Within r2SCAN+SOC, InSb₃Se₆ (P2₁/m) is found to have a SOC-induced valence-band spin splitting of 0.00 meV, a valence-band linear Rashba/Dresselhaus spin-splitting coefficient of 0.00 eV Å, a spin-splitting energy ΔE (CB) of 0.00 meV and a conduction-band spin-splitting coefficient α of 0.00 eV Å.

Within r2SCAN+SOC, Na₂LaReN₄ (Pmn2₁) is found to have a SOC-induced valence-band spin splitting of 2 meV and a spin-splitting energy ΔE (CB) of 84 meV.